Formula; Functional; Form. energy w.r.t. the atom in c-Si [eV]; Migration barrier Em [eV]
O–Si(IV)–O pathway for silicon migration at the interface between (001) silicon and SiO2 at a strain of +0.7% (model A, around site 19, 144° and 155° Si–O–Si angles); PET-MAD (a learned potential); 3.00; 2.16